Task: estimate the DFT (r2SCAN) result for fluorite-type AuIn2.
Answer: net magnetization 0.00 μB per atom